Calculated properties

## a-InGaZnO4 (cooling rate 270 K/ps), O atom (of those within 4 Å) whose 1s level changes most at an O vacancy (charge 0)
DFT-r2SCAN results
remark: such values missed their lab check; a learned potential made the glass; some sites may ionize in a larger cell; some sites aren't minima in HSE06; some sites include a lasting rearrangement of the glass
¹⁷O C_Q magnitude (mean of the 3 sites with 2 In and 2 Zn neighbors): 2.26 MHz
size of the quadrupole coupling C_Q of ¹⁷O (mean over the 4 sites where it's bonded to 3 In): 4.07 MHz
size of the quadrupole coupling C_Q of ¹⁷O (mean over the 3 sites where it's bonded to 1 In, 1 Ga and 1 Zn): 4.95 MHz